Calculations on Ta2WNb3 (space group Amm2) with PBEsol yield a near-Fermi-level density of states (DOS, window half-width ≈ 0.2 eV) of 1.160 states/eV per atom, a G_H of 53.53 GPa, an E_Hill of 148.0 GPa, a Drude plasma energy ħω_p averaged over directions of 7.577 eV, a ρ × λ (directional average) of 5.279 10⁻¹⁶ Ω m² and a Poisson's ratio ν_H in the Hill approximation of 0.383.
With PBEsol, we obtain for L10 AuCu (space group P4/mmm) (-2% uniaxial strain along [100]) a near-Fermi-level density of states (DOS, window half-width ≈ 0.2 eV) of 0.261 states/eV per atom, a mean carrier speed at the Fermi energy of 10.08 10⁵ m/s and a stress along the uniaxial loading direction (positive for tension) of -3.789 GPa.